At the GGA-PBEsol level, BaCaAuO2Cl [P2/m] shows an electron effective mass of 0.61 m_e.

According to r²SCAN, Ni_Mn in MnAu7 [C2/m] (1 in 4) (remark: doubtful) has a substitution energy E_sub of 1.36 eV.

According to HSE, Nb substituting for Mg in MgO [Fm-3m] (6.25% Nb) has a theoretical largest energy gap near the Fermi level of 4.215 eV, a theoretical electronic gap between occupied and empty levels of 1.983 eV, a net spin magnetic moment per cell of 3 μB and a maximum local spin moment of 1.689 μB. As measured, undoped MgO (Fm-3m) has a band gap of 7.7 eV (approximate).

According to r²SCAN, the (0 0 1) Pt5Ni7 surface [C2/m] (5.5 Å film) has a magnetic moment of 0.71 μB/atom.

At the BEEF-vdW level, the (10-10) 2H-CuAlO2 surface (4.9 Å film) shows an E_vac − E_CBM of 3.58 eV.

According to r²SCAN, the (110) surface of Pd8Sn [I4/mmm] (17.6 Å film) has a mean nearest-neighbour (NN) spacing of 2.770 Å, a film thickness (nucleus to nucleus) of 15.74 Å and a minimum interatomic distance of 2.744 Å.

According to DFT-LDA, Ag_Hg (site 6 of 7) in Hg7Se3Te4 [Cm] (1 in 21) (remark: doubtful: it includes the strain energy of another functional's geometry) has a substitution energy E_sub of 0.55 eV.

At the mTASK level, the (0 1 0) AgZnGaTe3 surface [Cm] (8.7 Å film) shows an IP of 5.23 eV.

According to r²SCAN, Ge_Ga in TiNbMoGa [P4mm] (1 in 8) has a lattice constant a of 3.282 Å, a lattice parameter c of 5.991 Å, an average distance from the impurity site to the 14 nearest atoms of 2.957 Å and a ΔV/V (per-atom volumes) of -0.098 %.

At the HSE level, the (1 1 0) IrRh3 surface [Pmmm] (4.4 Å film) (remark: doubtful) shows a mean density of states in a window of roughly ±0.2 eV centred on EF of 0.961 states/eV per atom.

At the r2SCAN+rVV10 level, Ni_Co× in RuCoNi2Al4 [P4/mmm] (32-atom cell) shows a mean density of states in a window of roughly ±0.4 eV centred on EF of 0.304 states/eV per atom, a spin polarisation near the Fermi level of 2.38 %, a net spin magnetic moment per cell of 4.248 μB and a maximum local spin moment of 1.181 μB.

According to r²SCAN, a (311)-oriented slab of NiSi2 (about 15 Å thick, with Ge for the outermost Si) has a mean density of states in a window of roughly ±0.2 eV centred on EF of 0.183 states/eV per atom.